Simulation summary

Compound	Case	Method	Result
first transition state in the aqueous cleavage of the Si-Cl bond of SiH(SiH3)2-Cl (a cluster model of silicon after a halogen's etch) by HF	3 further explicit waters, etchant at 1 mol/L, associative path; at this point: Si-F forms and 2 H transfers	ωB97M-V/SMD//B3LYP-D4	Si-Cl Wiberg bond order (bond to the leaving group) 0.66; intrinsic atomic orbital charge on the central Si 0.44 e; intrinsic atomic orbital charge on the leaving Cl -0.47 e; Si-F Wiberg bond order (forming bond) 0.15
transition state in the aqueous cleavage of the Si-Cl bond of Si(OSiH3)3-Cl (a cluster model of SiO2 with leftover Cl) by HF	3 further explicit waters, etchant at 1 mol/L, direct path with no adduct; at this point: Si-F forms, Si-Cl breaks and H transfer	ωB97M-V/SMD//B3LYP-D4	Si-Cl Wiberg bond order (bond to the leaving group) 0.72; intrinsic atomic orbital charge on the central Si 1.77 e; intrinsic atomic orbital charge on the leaving Cl -0.44 e; Si-F Wiberg bond order (forming bond) 0.18
intermediate in the aqueous cleavage of the Si-Cl bond of Si(SiH3)3-Cl (a cluster model of silicon after a halogen's etch) by NH3	3 further explicit waters, etchant at 1 mol/L, associative path; at this point: adduct	ωB97M-V/SMD//B3LYP-D4	Si-Cl Wiberg bond order (bond to the leaving group) 0.22; intrinsic atomic orbital charge on the central Si 0.29 e; intrinsic atomic orbital charge on the leaving Cl -0.67 e; Si-N Wiberg bond order (new bond) 0.54
the second transition state in the aqueous cleavage of the Si-Cl bond of Si(OH)3-Cl by HF2⁻	3 further explicit waters, etchant at 1 mol/L, associative path; at this point: Si-Cl breaks	ωB97M-V/SMD//B3LYP-D4	Si-Cl Wiberg bond order (bond to the leaving group) 0.35; intrinsic atomic orbital charge on the central Si 1.88 e; intrinsic atomic orbital charge on the leaving Cl -0.72 e
second transition state in the aqueous cleavage of the Si-Cl bond of SiCl(OH)2-Cl by HF2⁻	3 further explicit waters, etchant at 1 mol/L, associative path; at this point: Si-Cl breaks	ωB97M-V/SMD//B3LYP-D4	Si-Cl Wiberg bond order (bond to the leaving group) 0.31; intrinsic atomic orbital charge on the central Si 1.76 e; intrinsic atomic orbital charge on the leaving Cl -0.67 e
second transition state in the aqueous cleavage of the Si-Cl bond of Si(OSiH3)2(OH)-Cl (a cluster model of SiO2 with leftover Cl) by F⁻	3 further explicit waters, etchant at 1 mol/L, associative path; at this point: Si-Cl breaks	ωB97M-V/SMD//B3LYP-D4	Si-Cl Wiberg bond order (bond to the leaving group) 0.38; intrinsic atomic orbital charge on the central Si 1.86 e; intrinsic atomic orbital charge on the leaving Cl -0.69 e
the transition state in the aqueous cleavage of the Si-Cl bond of Si(OSiH3)3-Cl (a cluster model of SiO2 with leftover Cl) by OH⁻	3 further explicit waters, etchant at 1 mol/L, direct path with no adduct; at this point: Si-O forms and Si-Cl breaks	ωB97M-V/SMD//B3LYP-D4	Si-Cl Wiberg bond order (bond to the leaving group) 0.76; intrinsic atomic orbital charge on the central Si 1.77 e; intrinsic atomic orbital charge on the leaving Cl -0.42 e; Si-O Wiberg bond order (forming bond) 0.12
first transition state in the aqueous cleavage of the Si-Cl bond of SiCl3-Cl by F⁻	3 further explicit waters, etchant at 1 mol/L, associative path; at this point: Si-F forms	ωB97M-V/SMD//B3LYP-D4	Si-Cl Wiberg bond order (bond to the leaving group) 0.81; intrinsic atomic orbital charge on the central Si 1.19 e; intrinsic atomic orbital charge on the leaving Cl -0.36 e; Si-F Wiberg bond order (forming bond) 0.10
first transition state in the aqueous cleavage of the Si-Cl bond of Si(OSiH3)2(OH)-Cl (a cluster model of SiO2 with leftover Cl) by water	3 further explicit waters, in pure water, associative path; at this point: Si-O forms	ωB97M-V/SMD//B3LYP-D4	Si-Cl Wiberg bond order (bond to the leaving group) 0.68; intrinsic atomic orbital charge on the central Si 1.76 e; intrinsic atomic orbital charge on the leaving Cl -0.47 e; Si-O Wiberg bond order (forming bond) 0.23
second transition state in the aqueous cleavage of the Si-Cl bond of SiH3-Cl by water	3 further explicit waters, in pure water, associative path; at this point: Si-Cl breaks and H transfer	ωB97M-V/SMD//B3LYP-D4	Si-Cl Wiberg bond order (bond to the leaving group) 0.33; intrinsic atomic orbital charge on the central Si 0.92 e; intrinsic atomic orbital charge on the leaving Cl -0.70 e
second transition state in the aqueous cleavage of the Si-Cl bond of Si(SiH3)3-Cl (a cluster model of silicon after a halogen's etch) by water	3 further explicit waters, in pure water, associative path; at this point: Si-Cl breaks and H transfer	ωB97M-V/SMD//B3LYP-D4	Si-Cl Wiberg bond order (bond to the leaving group) 0.29; intrinsic atomic orbital charge on the central Si 0.36 e; intrinsic atomic orbital charge on the leaving Cl -0.68 e
intermediate in the aqueous cleavage of the Si-Cl bond of SiCl2(OH)-Cl by OH⁻	3 further explicit waters, etchant at 1 mol/L, associative path; at this point: adduct	ωB97M-V/SMD//B3LYP-D4	Si-Cl Wiberg bond order (bond to the leaving group) 0.74; intrinsic atomic orbital charge on the central Si 1.39 e; intrinsic atomic orbital charge on the leaving Cl -0.42 e
the intermediate in the aqueous cleavage of the Si-Cl bond of Si(OSiH3)2(OH)-Cl (a cluster model of SiO2 with leftover Cl) by water (helped by HF)	3 further explicit waters, etchant at 1 mol/L, associative path; at this point: adduct	ωB97M-V/SMD//B3LYP-D4	Si-Cl Wiberg bond order (bond to the leaving group) 0.53; intrinsic atomic orbital charge on the central Si 1.79 e; intrinsic atomic orbital charge on the leaving Cl -0.56 e
intermediate in the aqueous cleavage of the Si-Cl bond of Si(OSiH3)(OH)2-Cl (a cluster model of SiO2 with leftover Cl) by HF	3 further explicit waters, etchant at 1 mol/L, associative path; at this point: adduct	ωB97M-V/SMD//B3LYP-D4	Si-Cl Wiberg bond order (bond to the leaving group) 0.45; intrinsic atomic orbital charge on the central Si 1.84 e; intrinsic atomic orbital charge on the leaving Cl -0.61 e; Si-F Wiberg bond order (new bond) 0.50
the first transition state in the aqueous cleavage of the Si-Cl bond of SiH3-Cl by HF	3 further explicit waters, etchant at 1 mol/L, associative path; at this point: Si-F forms and 2 H transfers	ωB97M-V/SMD//B3LYP-D4	Si-Cl Wiberg bond order (bond to the leaving group) 0.75; intrinsic atomic orbital charge on the central Si 0.82 e; intrinsic atomic orbital charge on the leaving Cl -0.45 e; Si-F Wiberg bond order (forming bond) 0.13
the third transition state in the aqueous cleavage of the Si-Cl bond of SiCl2(OH)-Cl by water	3 further explicit waters, in pure water, associative path; at this point: Si-Cl breaks	ωB97M-V/SMD//B3LYP-D4	Si-Cl Wiberg bond order (bond to the leaving group) 0.40; intrinsic atomic orbital charge on the central Si 1.50 e; intrinsic atomic orbital charge on the leaving Cl -0.66 e